Task: estimate the DFT-LDA result for Sn [Cmcm].
Answer: theoretical bandgap energy 0.0 eV
Experimentally, Sn (α (gray tin), Fd-3m) has a band gap of 0.0 eV (zero-gap).

Q: What does r2SCAN+D3(BJ) give for Tl4Ga4SSe7 [P3m1]?
A: The ΔHf is -0.4 eV atom⁻¹.

Q: What does GGA-PBEsol give for 2H-ZnS?
A: The unit-cell parameter a is 3.783 Å, the lattice parameter c is 6.211 Å, the crystal density is 4.203 g/cm3, the average nearest-neighbor distance ⟨dNN⟩ is 2.320 Å, the min. S–1NN distance is 2.320 Å and the distance from sulfur to the furthest atom in its first coordination sphere is 2.324 Å.
As measured, it has a = 3.82, c = 6.238 Å (wurtzite) and a density of 4.09 g/cm³ (wurtzite 2H, X-ray density).

Task: estimate the MACE-MPA-0 (machine-learned potential) result for Ni3Au3InSn [Pmm2].
Answer: ΔHf 0.1 eV atom⁻¹